Computed values

Compound	System	Method	Remark	Result
(benzene)(1,3-cyclohexadiene)ruthenium adsorbed on bare β-Mo2N(001)	coverage 0.69 per nm², intact	rev-vdW-DF2	the same calculation in r2SCAN+rVV10 missed its lab check; partly dissociated, with a bond stretched by over 18%; the surface is metastable, as it has a lower form	adsorption energy, defined as E(adsorbate/surface) − E(surface) − E(free adsorbate) -3.18 eV
amorphous InGaO_x (In/Ga = 1/2)	Ga atom (bonded to 4 O; 3.81 Å from the defect) at an O vacancy holding one H (charge -1; as H on metal; the missing O was bonded to 1 In and 3 Ga; nearest metals Ga at 1.4 Å, Ga at 2.0 Å, Ga at 2.3 Å, In at 3.1 Å and Ga at 3.3 Å)	DFT (r2SCAN)	such values missed their lab check; a learned potential made the glass; metals trap two of the electrons, and in HSE06 such forms are almost never as stable as charge +1	C_Q(⁷¹Ga) 16.9 MHz; asymmetry parameter of the nuclear quadrupole interaction 0.60